Ga₄S₃Se₃ (P2/m, monoclinic) | PBE+D3(BJ) | average nearest-neighbor distance at the 6-coordinate Ga site 2.569 Å
Ga₄AlN₅ (C2/m, monoclinic) | PBE | average nearest-neighbor distance at the 6-coordinate Ga site 2.128 Å
Ge2GaSb3Te4Se4 (Cm) | PBEsol | average nearest-neighbor distance at the 6-coordinate Ga site 2.907 Å
YGaAl₂N₄ (P2/m, monoclinic) | PBEsol | average nearest-neighbor distance at the 6-coordinate Ga site 2.208 Å
YGa₂N₃ (C2/c, monoclinic) | r2SCAN | average nearest-neighbor distance at the 6-coordinate Ga site 2.213 Å
ScInGaN3 (C2/m) | LDA | average nearest-neighbor distance at the 6-coordinate Ga site 2.189 Å
YSc2GaN4 (Cm) | PBEsol | average nearest-neighbor distance at the 6-coordinate Ga site 2.198 Å
K2AgGaF6 (Fm-3m), on the lattice of K2AgInF6 | PBEsol (remark: doubtful) | average nearest-neighbor distance at the 6-coordinate Ga site 1.934 Å
Sc₃Ga₂N₅ (C2/m, monoclinic) | PBE | average nearest-neighbor distance at the 6-coordinate Ga site 2.197 Å
YGa₂Al₂N₅ (Cm, monoclinic) | PBE | average nearest-neighbor distance at the 6-coordinate Ga site 2.222 Å
ScGaSi2O7 (C2) | PBE | average nearest-neighbor distance at the 6-coordinate Ga site 2.031 Å
Sc₂GaAlN₄ (C2/m, monoclinic) | PBE | average nearest-neighbor distance at the 6-coordinate Ga site 2.163 Å
YScGa₂N₄ (P2/m, monoclinic) | LDA | average nearest-neighbor distance at the 6-coordinate Ga site 2.167 Å
Sc5Ga2N7 (C2/m) | PBE | average nearest-neighbor distance at the 6-coordinate Ga site 2.202 Å
ScGaAl₂N₄ (P2/m, monoclinic) | PBEsol | average nearest-neighbor distance at the 6-coordinate Ga site 2.139 Å
YSc₃GaN₅ (Cm, monoclinic) | PBEsol | average nearest-neighbor distance at the 6-coordinate Ga site 2.250 Å
LiGaAs₂O₇ (C2, monoclinic) | PBE | average nearest-neighbor distance at the 6-coordinate Ga site 2.002 Å
GeBiGaTe₄ (P2, monoclinic) | PBE | average nearest-neighbor distance at the 6-coordinate Ga site 3.134 Å
Sc5GaN6 (P2/m) | PBEsol | average nearest-neighbor distance at the 6-coordinate Ga site 2.198 Å
Y2Sc2GaN5 (Cm) | PBEsol | average nearest-neighbor distance at the 6-coordinate Ga site 2.311 Å
Sc₄GaN₅ (C2/m, monoclinic) | PBEsol | average nearest-neighbor distance at the 6-coordinate Ga site 2.196 Å
GaSbSTe₂ (Pm, monoclinic) | PBEsol | average nearest-neighbor distance at the 6-coordinate Ga site 3.010 Å
H₃GaO₃ (P2₁/c, monoclinic) | PBE+D3(BJ) | average nearest-neighbor distance at the 6-coordinate Ga site 2.007 Å
Sc₄InGaN₆ (C2/m, monoclinic) | PBEsol | average nearest-neighbor distance at the 6-coordinate Ga site 2.197 Å